DFT results

DFT (r2SCAN) run on trigonal K2PdC2 (P-3m1, No. 164) finished: energy relative to competing phases = -25 meV/atom
r²SCAN+rVV10 run on trigonal Li4CdP2 (P3m1, No. 156) finished: magnetic moment = 0.00 μB per atom